First-principles data

YCu<sub>2</sub>BiO<sub>2</sub>Se<sub>2</sub> [Cmm2, No. 35], under 15 GPa pressure by SCAN0 => calculated E<sub>g</sub> 3.13 eV